Calculated properties

Calculations on V_O with added N near the a-SiO₂/a-InGaZnO₄ interface (model 2) (0.5 Å from interface 2 on the amorphous InGaZnO₄ side) with r²SCAN (remark: one site in one model; shallow levels aren't counted; includes a wider rearrangement of the stack) yield a lowest-formation-energy charge state with the Fermi level at the valence band edge of amorphous InGaZnO₄ of 2 e and a charge state of lowest formation energy at the conduction band minimum of amorphous InGaZnO₄ of -1 e.